Computed values

Task: estimate the rev-vdW-DF2 result for Co(CH$_2$CCH$_2$)(CO)(ads) → Co(CO)(ads) + CH$_2$CCH$_2$(ads) on Co(0001) (remark: the saddle has no imaginary mode on a rigid slab).
Answer: TS Co···C distance (bond cleavage) 2.91 Å, Q$_{ads}$^TS (Bader, net) -0.86 e and ZPE(TS) − ZPE(reactant state) -0.02 eV